Simulation summary

compound & space group & functional & electron band mass [m0] \\
\hline
ScCu2InO4 & P-3m1 & PW91 & 0.49 \\